Computed values

According to DFT (r2SCAN), the N-Si pair (N_P–Si_In) in indium phosphide (charge +1, C3v symmetry, local vibrational mode: the highest of 6, mainly a stretch of Si-N) has a harmonic vibrational frequency of 629 1/cm, an ω_harm (64-site cell, 1 k-point) of 635 1/cm, a harmonic LVM frequency ω with ³⁰Si instead of ²⁸Si as the defect Si atom of 623 1/cm and a harmonic LVM frequency (defect nitrogen as ¹⁵N instead of ¹⁴N) of 615 1/cm.

At the RPBE//r²SCAN+rVV10 level, the reaction Y-O-H* + SiH3(NiPr2) → Y-O-SiH3* + HNiPr2 (next cycle's ligand exchange; following O-H* + YCp3 → O-Y(C5H5)2* + CpH and then O-Y(C5H5)2* + H2O → O-Y(C5H5)(OH)* + CpH and then O-Y(C5H5)(OH)* + H2O → O-Y(OH)2* + CpH; the grafted Y is bonded to three O and one OH of the surface) on α-cristobalite SiO2(101) slab with 4.9 single Si–OH groups per square nanometer of surface (slab area 1.63 nm² per cell) (remark: r2SCAN+rVV10 missed its lab check on barriers; a barrierless path may exist; a surface group had already gained or lost an atom, unlike in the equation; the reference surface relaxed to a lower form; the starting fragment isn't quite the equation's) shows a barrier height ΔE‡ referenced to the adsorbed reactant state of 0.30 eV, a ΔE‡ relative to separated reactants of 1.11 eV, a ΔE‡_rev (adsorbed products → TS) of 1.10 eV and a maximum rise in energy from any state to a later one on the full reaction and desorption profile of 1.11 eV.

At the PBEsol on HSE06 geometries level, W on Hf's site next to a vacancy of Hf in monoclinic HfO2 in P21/c (charge -3, spin 1/2, about C1 symmetry, nucleus: O with 1 W at 1.81 Å and 1 Hf at 2.06 Å, 1.81 Å from the atom with the most spin) shows an isotropic part of the ¹⁷O hyperfine tensor of 1.95 MHz, a ¹⁷O anisotropic HFCC A_aniso (A∥ = A_iso + 2A_aniso) of 2.24 MHz, a CQ(¹⁷O) of 2.45 MHz and a N↑ − N↓ in the atom's Voronoi cell of 0.007 electrons.

At the HSE06-D3(BJ)//r²SCAN+rVV10 level, the reaction Ga(THF)2* + 3 F* → Ga vacancy + GaF3(THF)2(g) at a top Ga atom (originally bonded to 3 F and 2 O) on fluorinated β-Ga2O3(010) with 11.6 F/nm² (1.37 nm^2 surface supercell) (remark: not checked against measurements; a state may be metastable; the surface is metastable, as it has a lower form) shows an E_des(etch product) of 4.21 eV.

According to RPBE on r²SCAN geometries, substitutional vanadium on the Al site in Ta2AlC in P63/mmc (remark: not checked against measurements) has a defect formation energy of dissolved V, chemical potentials fixed by bulk V and bulk Al of 0.96 eV.

According to RPBE on r²SCAN geometries, La migration by the vacancy mechanism in TiC in Fm-3m (on Ti's site, paired with a vacancy of Ti) (remark: the same calculation in r2SCAN missed its lab check; a lower path may be missing) has an Ea for diffusion at constant cv of 1.82 eV.

At the r²SCAN+rVV10 on r²SCAN geometries level, interstitial Mg in amorphous SnO2 (charge state +2, EF at midgap, averaged over the lowest-energy site of each cell) (remark: not checked against measurements; a learned potential made the glass) shows an E_sol (ref. bulk Mg) of -6.59 eV and a formation energy with μ_Mg set to the energy of an isolated Mg atom of -8.40 eV.

At the PBEsol on HSE06 geometries level, the La-vacancy pair (La_Zr–V_O) in baddeleyite (zirconia) (charge 0, spin 1/2, on the O site with 3 Zr at a mean 2.09 Å, about C1 symmetry, nucleus: O with 4 Zr at 2.15 to 2.33 Å, 2.15 Å from the atom with the most spin) shows an isotropic part of the ¹⁷O hyperfine tensor of -6.84 MHz, a ¹⁷O anisotropic HFCC A_aniso (A∥ = A_iso + 2A_aniso) of -4.02 MHz, a CQ(¹⁷O) of 0.52 MHz and a N↑ − N↓ in the atom's Voronoi cell of 0.073 electrons.

According to LAK on r²SCAN geometries, an O atom (bonded to 2 Ga and 2 Zn; 2.64 Å from the defect) at an O vacancy holding one H (charge -1; as H on metal; the missing O was bonded to 2 Ga and 1 Zn; nearest metals Ga at 1.8 Å, Ga at 1.8 Å, Zn at 2.4 Å, Zn at 3.0 Å and Zn at 3.3 Å) in non-crystalline Ga-Zn oxide of metal composition Ga:Zn = 1:1 (remark: such values missed their lab check; a learned potential made the glass; metals trap two of the electrons) has a ¹⁷O quadrupole coupling C_Q (eQV_zz/h) of 3.84 MHz.

At the r²SCAN+rVV10//rev-vdW-DF2 level, the NbSi2(10-12) surface reaction HCN* → CH* + N* (Si-terminated slab, 3.9 at./nm² of preadsorbed Si) (cell cross-section 1.53 nm^2) (remark: the same calculation in rev-vdW-DF2 missed its lab check on clean surfaces' barriers; the search may have missed a lower arrangement of the layer) shows an activation barrier relative to the adsorbed reactant of 1.14 eV and an apparent activation barrier, referenced to the gas-phase reactant of -0.55 eV.

At the DFT (r2SCAN) level, interstitial Pt at the Lomer edge dislocation in Si in Fd-3m (Burgers vector 1/2⟨110⟩, line along ⟨110⟩, glide plane (001), core structure: 5/7 ring, one defect per 15.4 Å of line) (remark: this method missed its lab check; the crystal between the cell's cores is strongly sheared) shows a dislocation binding energy for a Fermi level 0.21 eV above the valence band maximum, positive if attractive of 1.49 eV and a dislocation binding energy for a Fermi level 0.54 eV above the valence band maximum, positive if attractive of 1.49 eV.

At the r²SCAN with half a core hole level, an O atom (neighbours Zn at 1.99 Å (which has 5 O), In at 2.15 Å (6 O), In at 2.18 Å (5 O), Zn at 2.50 Å (5 O)) in amorphous InGaZnO4 cooled from the melt at 270 K/ps (pristine, quenched model 2, 1 eV broadening, energies calibrated against the measured ZnO peak) (remark: such values missed their lab check; a learned potential made the glass) shows an E_onset (O K-edge, σ = 0.25 Mb) of 531.07 eV, a normalized first moment of the O K-edge XAS spectrum over 528–548 eV of 538.20 eV, a position of the 1st of 5 absorption peaks at the O K edge of 532.9 eV, a position of the 2nd of 5 oxygen K-edge absorption peaks of 534.6 eV, an energy of the 3rd of 5 absorption maxima at the oxygen K edge of 537.7 eV and an O K-edge NEXAFS peak position (4th of 5) of 541.5 eV.

At the r²SCAN+rVV10 level, Mg/Si co-doped zinc-blende Al0.75Sc0.25N (8.33% Mg and 8.33% Si, as fractions of cation sites) (cell and ions relaxed to zero stress, single Al28Sc12Si4Mg4N48 SQS cell) shows an ECN(Si) of 3.9, a mean bond length at Si sites of 1.782 Å, an ECN(N) of 3.7 and a mean bond length at N sites of 1.923 Å.

According to DD-r²SCAN, substitutional Cu on the La site in hexagonal lanthanum oxide in P-3m1 (net magnetization 2 μB (q = +2), 1 μB (q = +1)) (remark: it has rearranged away from the named sites; the same atoms are lower as another defect) has a generalised configuration coordinate offset ΔQ between the +2 and +1 charge states of 3.68 amu^½ Å and a maximum atomic displacement between charge states +2 and +1 of 0.18 Å.

At the r²SCAN on r²SCAN+rVV10 geometries level, γ-InSe (R3m) with Zn on 6.25% of the In sites (1.1×10²¹ cm⁻³) (bulk layered crystal, periodic array of neutral dopants, site beside 3 Se and 1 In (in its layer's lower half, along z), at the undoped r2SCAN+rVV10 lattice, site symmetry 3m, no spin-orbit coupling) (remark: not checked against measurements; another form is close in energy, and other methods may prefer it; the mass is rough, as the band is strongly mixed) shows a doped-to-undoped band velocity ratio at the Fermi surface, corrected for supercell band folding of 1.

At the RPBE level, Si diffusion along the Σ9 (114)[1-10] symmetric tilt grain boundary in bcc W (remark: the same calculation in r2SCAN missed its lab check) shows a ΔE_sub of Si relative to the most stable Si state there of 0.00 eV, a relative stability of the Si_W–V_W pair (energy above the most stable Si state there) of 1.72 eV and a ΔE_int for Si (interstitial or interstitialcy, relative to the most stable Si state there) of 0.39 eV.